Computed values

[DFT-PBEsol] SnSiO4 (Pmmm): calculated density = 5.750 g/cm3, mean nearest-neighbour distance = 1.879 Å, lattice parameter along the a axis = 2.955 Å, lattice parameter b = 6.364 Å, cell length c = 6.474 Å, mean Sn–neighbor distance (6 nearest neighbors) = 2.002 Å
[DFT-r2SCAN] SnSiGeO₆ (P1, triclinic): calculated density = 4.053 g/cm3, mean nearest-neighbour distance = 1.698 Å, lattice parameter along the a axis = 4.878 Å, lattice parameter b = 5.185 Å, cell length c = 5.756 Å, mean Si–neighbor distance (4 nearest neighbors) = 1.628 Å